DFT results

crystal & symmetry & system & functional & mean bond length d_B–Si from the defect B to its 3 nearest Si atoms (64-atom host supercell, 1×1×1 k-mesh) [Å] & net integrated spin magnetization [μB] \\
\hline
diamond cubic Si & Fd-3m & B on Si's site next to Sb on Si's site, charge 0, C3v symmetry & r2SCAN & 2.078 & 0 \\